Within ωB97X-D3(BJ), gaseous Te2⁺ (doublet, cation of: ditellurium) is found to have a d(Te–Te) of 2.433 Å.